Simulation summary

Pd7CuAs2 (100) surface (space group I4/mmm), slab thickness = 7.9 Å | HSE06 | density of states within about 0.2 eV of the Fermi energy 0.382 states/eV per atom
TiNiCu2 (space group P21/m), (010) surface, 3.8 Å film | r2SCAN | WF 4.3 eV
ZrNbCAs (space group P-3m1), (11-20) surface, 8.4 Å film | BEEF-vdW (remark: doubtful: it includes the strain energy of another functional's geometry) | γ_surf 2.2 J/m²
Ti2AlC (space group R3m), neutral aluminum-on-titanium antisite (Al_Ti) (site 1 of 2), 64-atom supercell, referenced to the pure elements | optB88-vdW (remark: doubtful: it includes the strain energy of another functional's geometry) | E_form 1.7 eV